Calculated properties

Formula, Symmetry, Case, lab value, Theory, Remark, Result
ordered GaAs0.5Sb0.5, P1, -, "GaAs0.5Sb0.5 (alloy, F-43m): band gap = 0.81 eV", HSE06, -, calculated widest band gap in the vicinity of the Fermi level 0.743 eV; calculated E_LUMO − E_HOMO 0.743 eV
CaZn2GaAl, I-4m2, -, -, BEEF-vdW, -, D(E) averaged from about 0.4 eV below to about 0.4 eV above EF 0.346 states/eV per atom
Co3 Ru3 Ta2, P-4m2, "Nb_Ta center (next to 8 Co and 4 Ru), 1 in 8", -, rev-vdW-DF2, doubtful: it includes the strain energy of another functional's geometry, energy of substitution 0.36 eV
Ta1 Ti5, P-62m, -, -, PET-OMat-S (machine-learned potential), doubtful: the cell is unstable against strain in DFT, elastic constant C11 116.4 GPa; elastic constant C12 148.7 GPa; elastic constant C13 96.07 GPa; elastic constant C33 194.0 GPa; elastic constant C44 21.92 GPa
In11 Sr3, C2/m, "K_Sr center (12-fold site), 1 in 6", -, r²SCAN, doubtful: it includes the strain energy of another functional's geometry, energy of substitution 0.99 eV
Eu1 K1 S4 Si1, P21/m, -, -, PBEsol, -, D(E) averaged from about 0.4 eV below to about 0.4 eV above EF 1.190 states/eV per atom; spin polarisation near the Fermi level 88.16 %; max. atomic spin moment ms 6.465 μ_B
B2 PdCu, Pm-3m, -, -, HSE06, -, D(E) averaged from about 0.4 eV below to about 0.4 eV above EF 0.373 states/eV per atom
Ba2 Ca1 F18 Ti3, Immm, -, -, PET-MAD-S 1.6 (machine-learned potential), -, volume per atom 20.6 Å³/atom